Computed values

| Formula | Space group | Functional | Highest longitudinal-optic (LO) polar mode frequency [cm⁻¹] |
|---|---|---|---|
| MgZnPtO₄ | Imma, No. 74 | r²SCAN | 687 |
| Ba2ZnGe2OS6 | P-421m | r²SCAN | 700 |
| BaMoO₄ | I4₁/amd, No. 141 | r²SCAN | 926 |
| Y₂GeO₄(CO₃) | P-1, No. 2 | r²SCAN | 1520 |
| SrBOF3 | P21/c | r²SCAN | 1268 |
| CoTi₂O₂(PO₄)₂ | P2₁/c, No. 14 | r²SCAN+U and HSE06 | 1227 |
| MgZrWO6 | P42nm | r²SCAN | 869 |
| BaAgNiF6 | C2 | r²SCAN+U and HSE06 | 488 |